Simulation summary

With PBEsol, we obtain for Ti diffusion along the Σ11 (113)[1-10] symmetric tilt grain boundary in fcc Ir (remark: the same calculation in r2SCAN missed its lab check) an energy of the segregated solute minus that at its most stable site in bulk Ir of 0.00 eV. Calculations on Ag diffusion along the coincidence interface of Ir(111) with Ti-terminated TiN(111) (matched at 16:13 surface cells, rotated by 13.9°, TiN strained by 0.8% and 0.8%) with PBEsol (remark: the same calculation in r2SCAN missed its lab check; an idealized interface; metastable, as the host can rebuild around the defect) yield an energy of the segregated solute minus that at its most stable site in bulk Ir of -0.36 eV.